{"compound": "Cu4S3Tl", "space_group": "P4/mmm", "system": "r2SCAN structure", "method": "PBEsol", "Sharvin conductance per unit area through the (001) plane [×10¹⁵ S/m²]": 0.148, "Sharvin conductance per unit area through the (100) plane [×10¹⁵ S/m²]": 0.330, "Sharvin conductance per unit area through the (110) plane [×10¹⁵ S/m²]": 0.301, "Sharvin conductance per unit area through the (101) plane [×10¹⁵ S/m²]": 0.312, "Sharvin conductance per unit area through the (111) plane [×10¹⁵ S/m²]": 0.293}